First-principles data

We ran DFT-PBEsol on Ag self-diffusion in bulk fcc Ag (remark: the same calculation in r2SCAN missed its lab check) and found that its migration barrier of the Ag vacancy is 0.72 eV and its migration barrier of the Ag self-interstitial is 0.09 eV.